First-principles data

## ordered GeS<sub>0.5</sub>Se<sub>0.5</sub>, neutral sulfur vacancy defect in a sheet, 36-atom simulation cell
HSE06@PBE results
EA: 3.61 eV